Simulation summary

rhombohedral intermetallic Hf₂TaNbV₈ (R3m) by r2SCAN (remark: doubtful: it includes the strain energy of another functional's geometry) → energy of mixing from HfTaV4 and HfNbV4 in the R-3m structure 0.544 meV/atom
rhombohedral TiCrC₂ (titanium chromium carbide) (R3̄m), (112̄0) facet, 4.4 Å thick film by PBEsol (remark: doubtful) → surface energy 3.24 J/m2
rhombohedral In₃GaP₄ (indium gallium phosphide) (R3m), (112̄0) facet, 6.1 Å thick film by PBEsol → mean distance to the nearest neighbour 2.457 Å, distance between the film's outermost nuclei 4.662 Å, shortest distance between two atoms 2.317 Å
trigonal Mg₃S₂Se (P31m) by HSE06@PBE → calculated band gap 4.10 eV
Li2MgPb (Fm-3m), neutral Li vacancy, 32-atom cell, from the pure elements by MACE-MPA-0 (machine-learned potential) → formation energy 0.71 eV
cubic lithium zinc phosphide (F4̄3m), Pb incorporated on the Li sublattice, on 1 of 16 sublattice sites by r2SCAN (remark: doubtful: it includes the strain energy of another functional's geometry) → substitution energy 5.37 eV
HfTi4N5 (C2/m), S substituting for N (next to 1 Hf and 5 Ti), 1 in 15 by PBEsol → lattice constant a 10.16 Å, lattice constant b 3.059 Å, lattice constant c 7.500 Å, mean distance from the doped site to its 6 nearest neighbours 2.350 Å, change in volume per atom 3.705 %
A15 niobium-tin, neutral Sn antisite on the Nb site, 32-atom supercell, Sn-rich conditions by PBEsol → formation energy -0.08 eV